Task: estimate the HISS result for the (11-20) surface of PdNi5 in P-6m2 (5.1 Å film) (remark: doubtful: it includes the strain energy of another functional's geometry).
Answer: surface energy 1.07 J/m2

Q: What does r²SCAN give for PtNb2Te6 in C2/m?
A: The density of states within about 0.4 eV of the Fermi level is 0.271 states/eV per atom.